DFT results

| Compound | Symmetry | System | Functional | Remark | Result |
|---|---|---|---|---|---|
| Sr₂Pt₄NiGe₃ | P4̄m2 | - | r²SCAN | - | mean density of states in a window of roughly ±0.4 eV centred on EF 0.676 states/eV per atom |
| H₄MnO₂Br₂ | C2/m | tellurium on the bromine site, 1 in 8 | HSE06 | not the ground state | calculated widest gap in the density of states around EF 2.391 eV; calculated occupied-unoccupied gap 0.812 eV; total spin moment ms of the cell 19 μ_B; largest local spin magnetic moment μ_spin 4.582 μ_B |